Computed values

DFT (PBEsol) predicts that Ge2Pb3Sn (P3m1) has an E_f of 0.24 eV atom⁻¹.
DFT (r2SCAN) gives AlRe3 (Fm-3m) (remark: doubtful: it includes the strain energy of another functional's geometry) an E_f of -0.05 eV atom⁻¹.
DFT (PBEsol) gives EuC6 (P63/mmc) (remark: doubtful) an E_f of -0.16 eV atom⁻¹.
PW91 gives Cu2InO4Sc (P2/m) an E_f of -1.77 eV atom⁻¹.
SevenNet-l3i5 (machine-learned potential) predicts that Ge4NiPt2Zr (Pm) has an E_f of -0.52 eV atom⁻¹.
SevenNet-0 (machine-learned potential) predicts that BaCaFeH6 (F-43m) has an E_f of -0.51 eV atom⁻¹.
MACE-MPA-0+D3(BJ) (machine-learned potential) gives HfSiO4 (P-4m2) an E_f of -2.89 eV atom⁻¹. Measurements on HfSiO4 (hafnon (zircon structure), I41/amd) find a formation enthalpy of -2050.6 kJ/mol, or -3.5422 eV/atom (298 K, drop solution calorimetry).
DFT (PBE) predicts that ScZnAuC2 (P-4m2) has an E_f of 0.85 eV atom⁻¹.
MACE-MPA-0 (machine-learned potential) gives Al7Co2Cu4Ni2 (P3m1) an E_f of -0.15 eV atom⁻¹.
DFT (PBE) predicts that carborundum (P3m1) has an E_f of -0.04 eV atom⁻¹. Measurements on SiC (phase not stated) find a formation enthalpy of -65.3 kJ/mol (298 K, marked uncertain).
r²SCAN+rVV10 predicts that Pb2S4Se2Ti (P-3m1) (remark: doubtful: it includes the strain energy of another functional's geometry) has an E_f of -0.52 eV atom⁻¹.
DFT (PBEsol) predicts that O4TiV (P2_1/c) has an E_f of -2.78 eV atom⁻¹.